First-principles data

At the GFN1-xTB (tight binding) level, Ge9C (R3m) (remark: without LO-TO splitting) shows a top optical phonon of 526 cm-1. At the GGA-PBE level, YTaO4 (P-4m2) (remark: without LO-TO splitting) shows a top optical phonon of 641 cm-1. When YTaO4 (M fergusonite (monoclinic)) is measured, the highest zone-centre phonon is 825 cm⁻¹ (Raman-active modes only, Raman spectroscopy).